orthorhombic Sc2Ni5Cu5 (Pmmm, No. 47), substitutional La on the Sc site (LaSc) (next to 10 Cu and 8 Ni), site fraction 1/4 by SCAN+rVV10 → electronic DOS in a window of about ±0.4 eV centered on the Fermi energy 0.655 states/eV per atom
tetragonal CsK2AsO4 (100) (I-42m, No. 121), slab thickness = 15.9 Å by r2SCAN+D3(BJ) → electron affinity χ 1.69 eV
rhombohedral Co5Pt2Pd (R3m, No. 160), substitutional Ni on the Pt site (NiPt) (site 1 of 2), 25% Ni-doped by DFT (r2SCAN) → electronic DOS in a window of about ±0.4 eV centered on the Fermi energy 0.919 states/eV per atom, near-E_F spin polarization -68.93 %, total magnetization of the cell 21.31 μB, max. atomic spin moment m_s 2.105 μB
tetragonal Nb3Au2 (I4/mmm, No. 139), substitutional Cr on the Au site (CrAu), site fraction 1/10 by DFT (r2SCAN) → cell length a 3.393 angstrom, cell length c 15.33 angstrom, avg. dopant–NN distance (14 neighbors) 3.023 angstrom, volume change per atom -0.231 %
rhombohedral Ga2SnI6 (R3, No. 146), ultrathin sheet, 4-layer stack by r2SCAN+D3(BJ) → calculated lowest direct band-gap energy E_dir 2.293 eV
monoclinic Ca3Cu3Zn8 (C2/m, No. 12), substitutional Mg on the Zn site (MgZn) (5-fold site), site fraction 1/16 by DFT (r2SCAN) → electronic DOS in a window of about ±0.4 eV centered on the Fermi energy 0.406 states/eV per atom
monoclinic La2Cu2Ga (C2/m, No. 12), neutral La vacancy (VLa), pure-element reservoirs, 35-atom supercell by MACE-MPA-0 (machine-learned potential) (remark: doubtful: it relaxed to a cell whose proportions differ from the given one's by over 8%) → formation energy 1.80 eV
orthorhombic BaPtZn3 (010) (Cmc2_1, No. 36), slab thickness = 12.0 Å by r2SCAN+D3(BJ)-ATM → electronic DOS in a window of about ±0.2 eV centered on the Fermi energy 0.461 states/eV per atom
cubic PtN2 (Pa-3, No. 205), substitutional Al on the Pt site (AlPt), site fraction 1/16 by DFT (r2SCAN) → calculated max. energy gap near E_F 1.490 eV, calculated gap between the highest occupied and lowest unoccupied levels 0.000 eV
Cu8Al3 (C2/m), (100) surface, 11.9 Å film by r2SCAN+D3(BJ) (remark: doubtful: it includes the strain energy of another functional's geometry) → surface energy per unit area 2.40 J/m2
monoclinic Zr2Ti4MoN7 (C2/m, No. 12) by DFT (PBEsol) → atomic volume 10.1 Å³/atom
thortveitite-type Ca2As2O7 (C2/m), Ge substituting for As, 1 in 6 by hybrid DFT (HSE06) → cell length a 6.994 angstrom, length of lattice vector b 9.478 angstrom, cell length c 4.934 angstrom, avg. dopant–NN distance (4 neighbors) 1.757 angstrom, volume change per atom 0.611 %